Calculated properties

With DFT-LDA, we obtain for Cd3ZnMgTe5 (#1) a hole mass (harmonic mean over directions) of 0.188 m_e.

With OFR2, we obtain for GaAlIn2SbAs3 (Pmm2) (remark: doubtful) a hole mass (harmonic mean over directions) of 0.084 m_e.

Calculations on In3Al4P7 (R3m) with DFT (PBEsol) yield a hole mass (harmonic mean over directions) of 0.281 m_e.

With DFT-LDA, we obtain for Al2Ga2InN5 (#44) a hole mass (harmonic mean over directions) of 0.527 m_e.

With DFT-LDA, we obtain for Zr4S5Se3 (#6) a hole mass (harmonic mean over directions) of 0.297 m_e.

With DFT (PBEsol), we obtain for Zn2SeTe (I-42d) a hole mass (harmonic mean over directions) of 0.220 m_e.

Calculations on Cu3K2RbAs2 (#166) with OFR2 yield a hole mass (harmonic mean over directions) of 0.750 m_e.

Calculations on CuAl3As2Se2 (P-4m2) with mBJ yield a hole mass (harmonic mean over directions) of 0.705 m_e.